Calculated properties

LAK gives CaMgTe₂ (P4/nmm, no. 129) a calculated E_g,dir − E_g (LAK) of 0.00 eV.